DFT results

crystal; symmetry; case; functional; remark; result
Lu₂O₂Te; P3̄m1, No. 164; +0.5% biaxial strain in the (10-10) plane; r2SCAN; -; minimum optical phonon frequency ω_min at the Γ point (imaginary modes negative) 97.91 1/cm
Zn₄CdS₃Te₂; R3m, No. 160; -1.5% biaxial strain in the (11-20) plane; PET-OMAD-S (machine-learned potential); -; mean atomic volume 23.3 A^3/atom
CaBa₂S₃; P3̄m1, No. 164; -; LDA; -; mean atomic volume 27.7 A^3/atom
ZnZr₃; Pmmm, No. 47; -; WC; -; mean atomic volume 19.9 A^3/atom
PbTe₂; I4/mcm, No. 140; -; r2SCAN; -; "lattice constant a 7.051 Å; c 8.159 Å; density ρ 7.572 g/cm³; mean distance to the closest neighbouring atom 2.988 Å; shortest Pb nearest-neighbour distance 3.405 Å; longest Pb bond length in the first coordination shell 3.405 Å"
Ge₃PO₄F₃; P1, No. 1; -; SevenNet-0 (machine-learned potential); -; minimum optical phonon frequency ω_min at the Γ point (imaginary modes negative) 35.77 1/cm
AlMg₄; Immm, No. 71; -; HSE06; without LO-TO splitting; highest-frequency Γ mode without LO–TO splitting 248 1/cm
ZnLaSn; I4/mmm; on the lattice of MgLaSn; HISS; doubtful: the average over energy may be far from the value at the Fermi level itself, and can even change the other way; density of states N(E) averaged over approximately E_F ± 0.2 eV 0.316 states/eV per atom
Mo₇W; I4/mmm, No. 139; -; PBEsol; -; bulk modulus B 285 GPa
Hf2W3Mn; R-3m; -; SCAN; -; density of states N(E) averaged over approximately E_F ± 0.2 eV 0.510 states/eV per atom
Mo₅Ta₃; Im3̄m, No. 229; -; r2SCAN; -; mean atomic volume 16.4 A^3/atom
Ru2GaAl; Fm-3m; -; PBEsol; -; mean atomic volume 13.3 A^3/atom